AlN4Sc3 [No. 166] by PET-OMat-S+D3(BJ) (machine-learned potential) -> formation enthalpy -1.9 eV atom⁻¹
thallium gallium ditelluride [No. 140] by DFT-LDA (remark: doubtful: it includes the strain energy of another functional's geometry) -> formation enthalpy -0.3 eV atom⁻¹